- C$_{4}$H$_{12}$F$_{4}$O$_{2}$Te$_{2}$Pb$_{2}$ (space group P-1, #2), at a pressure of 4.5 GPa: r²SCAN+rVV10 a 5.667 Å, b lattice parameter 6.963 Å, c lattice constant 7.467 Å, crystal density 5.297 g/cm^3, mean nearest-neighbor separation 1.452 Å
- TaNi2B4 (space group Immm): DFT (r2SCAN) a 3.028 Å, b lattice parameter 3.181 Å, c lattice constant 12.46 Å, crystal density 9.451 g/cm^3, mean nearest-neighbor separation 1.938 Å, shortest bond length from B to its first coordination sphere 1.763 Å
- SnHfMoS6 (space group P3m1), at 2 GPa: r²SCAN+rVV10 a 3.501 Å, c lattice constant 16.99 Å, crystal density 5.392 g/cm^3, mean nearest-neighbor separation 2.498 Å, shortest bond length from Hf to its first coordination sphere 2.509 Å, distance from Hf to its farthest first-shell neighbor 2.510 Å
- Cu$_{2}$PbS$_{2}$Te (space group Imm2, #44), at a pressure of 1.5 GPa: DFT (PBEsol) a 3.874 Å, crystal density 6.520 g/cm^3, mean nearest-neighbor separation 2.362 Å, shortest bond length from Cu to its first coordination sphere 2.187 Å, distance from Cu to its farthest first-shell neighbor 2.209 Å, relative volume variation -2.322 %
- chalcopyrite CuInS$_{2}$ (space group I-42d, #122): DFT (PBEsol) a 5.484 Å, c lattice constant 11.05 Å, crystal density 4.845 g/cm^3, mean nearest-neighbor separation 2.334 Å, shortest bond length from Cu to its first coordination sphere 2.284 Å, distance from Cu to its farthest first-shell neighbor 2.284 Å [experiment: a = 5.528, c = 11.08 Å (chalcopyrite, 298 K), density = 4.73 g/cm³ (tetragonal)]
- Nb2MnFeIr2Al2 (space group P-4m2), -0.75% biaxial strain in the (001) plane: DFT (PBEsol) a 4.248 Å, c lattice constant 6.119 Å, crystal density 11.06 g/cm^3, mean nearest-neighbor separation 2.615 Å, shortest bond length from Fe to its first coordination sphere 2.613 Å, distance from Fe to its farthest first-shell neighbor 2.618 Å
- Mg$_{2}$PdO$_{4}$ (space group Cmmm, #65): hybrid DFT (HSE06) a 5.956 Å, b lattice parameter 8.470 Å, c lattice constant 2.992 Å, crystal density 4.819 g/cm^3, mean nearest-neighbor separation 2.024 Å
- VRuCoGa (space group P4mm, #99): DFT (r2SCAN) a 2.972 Å, c lattice constant 5.740 Å, crystal density 9.190 g/cm^3, mean nearest-neighbor separation 2.507 Å
- Hf2Sn (space group I4/mmm), +1.5% biaxial strain in the (001) plane: DFT (r2SCAN) a 3.718 Å, c lattice constant 9.579 Å, crystal density 11.93 g/cm^3, mean nearest-neighbor separation 3.063 Å, shortest bond length from Sn to its first coordination sphere 3.063 Å, distance from Sn to its farthest first-shell neighbor 3.718 Å
- Cr$_{2}$PdTe$_{6}$ (space group P-31m, #162), [11-20] axis strained uniaxially by -0.5%: rev-vdW-DF2 a 6.731 Å, c lattice constant 5.799 Å, crystal density 7.148 g/cm^3, mean nearest-neighbor separation 2.684 Å, shortest bond length from Cr to its first coordination sphere 2.678 Å, distance from Cr to its farthest first-shell neighbor 2.680 Å
- Mo$_{3}$GeSi$_{5}$ (space group I4mm, #107): DFT (r2SCAN) a 3.223 Å, c lattice constant 23.66 Å, crystal density 6.767 g/cm^3, mean nearest-neighbor separation 2.592 Å, shortest bond length from Mo to its first coordination sphere 2.606 Å, distance from Mo to its farthest first-shell neighbor 2.763 Å
- WMoCo (space group Imm2, #44): DFT (PBEsol) a 2.658 Å, b lattice parameter 3.451 Å, c lattice constant 9.066 Å, crystal density 13.52 g/cm^3, mean nearest-neighbor separation 2.579 Å
- Hf$_{5}$ZrSn$_{2}$Ge (space group Amm2, #38), [010] axis strained uniaxially by +1.2%: DFT (r2SCAN) a 3.790 Å, b lattice parameter 13.32 Å, c lattice constant 7.599 Å, crystal density 11.20 g/cm^3, mean nearest-neighbor separation 2.839 Å, shortest bond length from Zr to its first coordination sphere 2.692 Å
- Ni$_{3}$AgSb$_{2}$Bi (space group Cm, #8), [001] axis strained uniaxially by +0.75%: DFT (r2SCAN) a 12.47 Å, b lattice parameter 4.097 Å, c lattice constant 5.079 Å, crystal density 9.577 g/cm^3, mean nearest-neighbor separation 2.555 Å, shortest bond length from Ag to its first coordination sphere 2.678 Å
- In$_{4}$GaN$_{4}$As (space group I-4m2, #119): DFT (r2SCAN) a 3.603 Å, c lattice constant 25.82 Å, crystal density 6.539 g/cm^3, mean nearest-neighbor separation 2.173 Å
- PdGa$_{2}$F$_{8}$ (space group C2/m, #12), at a pressure of 1 GPa: r²SCAN+rVV10 a 11.15 Å, b lattice parameter 5.138 Å, c lattice constant 4.700 Å, crystal density 5.324 g/cm^3, mean nearest-neighbor separation 1.872 Å, shortest bond length from Ga to its first coordination sphere 1.774 Å